Simulation summary

r²SCAN predicts that a neutral Ti-site vacancy in Ti<sub>4</sub>GeN<sub>2</sub> (space group #63) (4c position, (x, y, z) = (0, 0.42, 0.25), titanium-rich environment) has a formation enthalpy of 2.50 eV.
r2SCAN with HSE06 band edges predicts that Ge on Al's site in Al4GeO8 (space group C2/m) (site 4i at 0.24 0 0.64, in the growth that favours it most) has a defect formation energy ΔH<sub>D</sub>,q (q = +1, E<sub>F</sub> = E<sub>V</sub>) of -2.63 eV, a defect formation energy ΔH<sub>D</sub>,q (q = 0, E<sub>F</sub> = E<sub>V</sub>) of 2.46 eV and a defect formation energy ΔH<sub>D</sub>,q (q = -1, E<sub>F</sub> = E<sub>V</sub>) of 7.31 eV.
r²SCAN gives a (110)-oriented Sr<sub>2</sub>SiO<sub>3</sub>Cl<sub>2</sub> surface (space group #87) (a half-occupied layer of Cl termination above 2 O) a Δz of surface Cl (positive away from the slab center) of 0.09 Å.
r2SCAN+rVV10 predicts that the (010) surface of K2PdAs2 (space group Cmcm) (ending in K over 2 As, from the bulk band edges) has an ionization energy of 1.95 eV.
r2SCAN+rVV10 gives a (100)-oriented Mg<sub>3</sub>CdSe<sub>4</sub> surface (space group #215) (a half-occupied layer of Mg termination above 2 Se, from the bulk band edges) an E<sub>vac</sub> − E<sub>CBM</sub> of 3.24 eV.
r2SCAN with HSE06 band edges gives P on As's site in CdSiAsP (space group Cc) (in the growth that favours it most) a defect formation enthalpy with the Fermi energy at midgap of 0.03 eV.
r²SCAN gives a random alloy of Ga0.75Mo0.25N (space group P63mc) an atomic volume of 11.9 A^3/atom.
r2SCAN with HSE06 band edges gives a substitutional Mg impurity at the Y site in Y(CN<sub>2</sub>)F (space group #11) (at the chemical potentials of the host's decomposition phases) (remark: further charges may be stable) a defect formation energy ΔH<sub>D</sub>,q (q = 0, E<sub>F</sub> = E<sub>V</sub>) of 3.43 eV and a defect formation energy ΔH<sub>D</sub>,q (q = -1, E<sub>F</sub> = E<sub>V</sub>) of 4.30 eV.
HSE predicts that a F antisite on the O site in SbOF<sub>3</sub> (space group #2) (2i site at (0.03, 0.77, 0.68)) has a (1+/1−) charge transition level above the VBM of 3.42 eV and a (1+/1−) charge transition level below the CBM of 1.48 eV.
HSE predicts that the La-Y pair (La<sub>Zr</sub>–Y<sub>Zr</sub>) in m-zirconia has a metastable (0/1−) charge transition level above the VBM of 1.23 eV, a metastable (0/1−) charge transition level below the CBM of 3.98 eV, a metastable (1−/2−) charge transition level above the VBM of 0.94 eV and a metastable (1−/2−) charge transition level below the CBM of 4.27 eV.
HSE predicts that the (112) surface of BaPdF4 (space group I4/mcm) (ending in F over 2 F, from the bulk band edges) has an ionization energy of 7.07 eV.
r2SCAN with HSE06 band edges gives a substitutional F impurity at the O site in ZnTi(BO<sub>3</sub>)<sub>2</sub> (space group #14) (crystallographic site 4e, x/a = 0.06, y/b = 0.67, z/c = 0.9) (remark: further charges may be stable) a photoluminescence linewidth at 300 K for recombination of a valence-band hole with the defect in charge state 0 of 0.69 eV.